{"formula": "MgIr₂Sn₂", "sg": "P2/c, monoclinic", "case": "aluminum atom occupying a tin lattice site (Al_Sn) (4-fold site), 1/12 substitution", "xc": "r2SCAN", "average DOS within approximately ±0.4 eV of the Fermi level [states/eV per atom]": 0.359}
{"formula": "Ru₂GaP", "sg": "P4/mmm, tetragonal", "case": "neutral vacancy on the ruthenium sublattice (V_Ru), 32-atom supercell", "xc": "HSE06", "remark": "doubtful: the average over energy may be far from the value at the Fermi level itself, and can even change the other way", "average DOS within approximately ±0.4 eV of the Fermi level [states/eV per atom]": 0.218}
{"formula": "Ti₃Fe", "sg": "Pm3̄n, cubic", "xc": "r2SCAN", "average DOS within approximately ±0.4 eV of the Fermi level [states/eV per atom]": 1.575}
{"formula": "PdCu₇", "sg": "Fm3̄m, cubic", "case": "nickel atom occupying a palladium lattice site (Ni_Pd), 1/4 substitution", "xc": "HSE06", "average DOS within approximately ±0.4 eV of the Fermi level [states/eV per atom]": 0.189}
{"formula": "AgSn5Sb4", "sg": "Fmmm", "case": "In substituting for Sn (next to 1 Ag and 5 Sb), 1 in 15", "xc": "r2SCAN+D3(BJ)-ATM", "average DOS within approximately ±0.4 eV of the Fermi level [states/eV per atom]": 0.445}
{"formula": "CaNi₅Al₇", "sg": "Imm2, orthorhombic", "case": "neutral vacancy on the aluminum sublattice (V_Al) (next to 8 Al, 1 Ca and 5 Ni), 26-atom supercell", "xc": "PBEsol", "average DOS within approximately ±0.4 eV of the Fermi level [states/eV per atom]": 0.508}
{"formula": "rock-salt HfN", "sg": "Fm-3m", "case": "Mg substituting for Hf, 1 in 27", "xc": "PBEsol", "average DOS within approximately ±0.4 eV of the Fermi level [states/eV per atom]": 0.261}
{"formula": "LaRhSiN", "sg": "P4/nmm, tetragonal", "case": "neutral lanthanum antisite on the rhodium site (La_Rh), 32-atom supercell", "xc": "r2SCAN", "average DOS within approximately ±0.4 eV of the Fermi level [states/eV per atom]": 0.332}
{"formula": "LaScP", "sg": "I4/mmm", "case": "Lu substituting for Sc, 1 in 10", "xc": "optB88-vdW", "average DOS within approximately ±0.4 eV of the Fermi level [states/eV per atom]": 1.175}
{"formula": "RuRh₇Pt₄", "sg": "P3̄m1, trigonal", "case": "gold atom occupying a rhodium lattice site (Au_Rh) (site 4 of 4), 14.3% Au doping", "xc": "HISS", "average DOS within approximately ±0.4 eV of the Fermi level [states/eV per atom]": 0.823}
{"formula": "ThSi2-type YSi2", "sg": "I41/amd", "case": "Gd substituting for Y, 1 in 10", "xc": "HSE06", "average DOS within approximately ±0.4 eV of the Fermi level [states/eV per atom]": 0.364, "spin polarisation of the electronic states near the Fermi level [%]": 0.04, "total magnetization of the cell [Bohr magnetons]": 7.073, "largest on-site spin moment [Bohr magnetons]": 7.120}
{"formula": "TiPdCuIn", "sg": "F4̄3m, cubic", "xc": "PBEsol", "average DOS within approximately ±0.4 eV of the Fermi level [states/eV per atom]": 0.516}
{"formula": "Y₂HfP₃", "sg": "P3̄m1, trigonal", "xc": "PBEsol", "average DOS within approximately ±0.4 eV of the Fermi level [states/eV per atom]": 0.255}
{"formula": "La₂Pd₄BiSb₃", "sg": "P4̄m2, tetragonal", "case": "gold atom occupying a palladium lattice site (Au_Pd) (site 2 of 3), 1/16 substitution", "xc": "BEEF-vdW", "average DOS within approximately ±0.4 eV of the Fermi level [states/eV per atom]": 0.453}
{"formula": "ZrPdNiSn", "sg": "F-43m", "xc": "r2SCAN", "average DOS within approximately ±0.4 eV of the Fermi level [states/eV per atom]": 0.475}
{"formula": "Mg₁₀Zn₃Ga₃", "sg": "P6̄2m, hexagonal", "case": "neutral vacancy on the zinc sublattice (V_Zn), 32-atom supercell", "xc": "TASK", "average DOS within approximately ±0.4 eV of the Fermi level [states/eV per atom]": 0.313}